{"formula": "TaHfSi2", "sg": "P4/mmm", "xc": "r2SCAN meta-GGA", "N(E) within ~0.2 eV of E_F [states/eV per atom]": 0.476, "mean Fermi velocity ⟨v_F⟩ [10⁵ m/s]": 5.408, "isotropic shear modulus μ (Hill approximation) [GPa]": 66.45, "Hill Young's modulus E_H [GPa]": 173.0, "elastic stiffness c11 [GPa]": 228.4, "elastic stiffness c12 [GPa]": 157.5}
{"formula": "Cu3Au-type Ir3Nb", "xc": "GGA-PBE", "compression modulus [GPa]": 315}